First-principles data

| Crystal | Space group | Method | Lattice parameter a [Å] | Lattice parameter c [Å] |
|---|---|---|---|---|
| PrNi2Ge3 | I4/mmm | DFT-PBE | 4.158 | 24.36 |